Computed values

r2SCAN meta-GGA run on GaInBAs3 in P1, #1, Zn_Ga defect (site 2 of 2), 1/4 substitution finished: a = 3.785 Å, cell length b = 6.880 Å, c-axis lattice parameter = 10.31 Å, average nearest-neighbor distance at the 4-coordinate dopant site = 2.420 Å, ΔV/V (per-atom volumes) = -1.132 %
r2SCAN meta-GGA run on Ru2MoTi3 in P4/mmm, #123 finished: a = 3.078 Å, c-axis lattice parameter = 9.396 Å, mass density = 8.238 g/cm³, mean nearest-neighbour (NN) spacing = 2.672 Å, shortest interatomic distance = 2.659 Å
r2SCAN meta-GGA run on ZnIrTaMg in F-43m, #216, Ru_Ir defect, 1/8 substitution finished: a = 6.285 Å, average nearest-neighbor distance at the 8-coordinate dopant site = 2.721 Å, ΔV/V (per-atom volumes) = -0.022 %
r2SCAN meta-GGA run on Cd5MgS6 in R3, #146 finished: a = 7.167 Å, c-axis lattice parameter = 20.16 Å
r2SCAN meta-GGA run on Cu3Ag in P4/mmm, #123 finished: a = 2.745 Å, c-axis lattice parameter = 13.73 Å, mass density = 9.578 g/cm³, mean nearest-neighbour (NN) spacing = 2.564 Å, shortest interatomic distance = 2.473 Å
r2SCAN meta-GGA run on B2 FeCo in Pm-3m, #221, Cd_Co defect, 1/16 substitution finished: a = 2.862 Å, average nearest-neighbor distance at the 8-coordinate dopant site = 2.571 Å, ΔV/V (per-atom volumes) = 2.509 %
r2SCAN meta-GGA run on Ti4ZnN3 in P63/mmc, C substituting for N (site 2 of 2), 5.56% C finished: a = 2.996 Å, c-axis lattice parameter = 23.17 Å, average nearest-neighbor distance at the 6-coordinate dopant site = 2.089 Å, ΔV/V (per-atom volumes) = 0.387 %
r2SCAN meta-GGA run on ZnIr2Se4 in I41/amd, P substituting for Se, 1 in 16 finished: a = 7.403 Å, c-axis lattice parameter = 10.49 Å, average nearest-neighbor distance at the 4-coordinate dopant site = 2.359 Å, ΔV/V (per-atom volumes) = -0.923 %
r2SCAN meta-GGA run on Sr3GeO in Imma, #74, Si_Ge defect, 1/8 substitution finished: a = 7.118 Å, cell length b = 10.10 Å, c-axis lattice parameter = 7.156 Å, average nearest-neighbor distance at the 12-coordinate dopant site = 3.577 Å, ΔV/V (per-atom volumes) = -0.048 %
r2SCAN meta-GGA run on ordered Sn0.5GeSi1.5N4 in R3m, #160, Pb_Ge defect (4-fold site), 1/4 substitution finished: a = 5.802 Å, c-axis lattice parameter = 14.34 Å, average nearest-neighbor distance at the 4-coordinate dopant site = 2.098 Å, ΔV/V (per-atom volumes) = 3.883 %
r2SCAN meta-GGA run on Nb5Si3 in P63/mcm, Mn substituting for Si, 1 in 12 finished: a = 7.534 Å, c-axis lattice parameter = 5.250 Å, average nearest-neighbor distance at the 11-coordinate dopant site = 2.735 Å, ΔV/V (per-atom volumes) = -0.173 %
DFT (PBEsol) run on SnTiZrS6, two-dimensional structure finished: a = 6.174 Å, height difference Δz between the highest and lowest atoms = 2.892 Å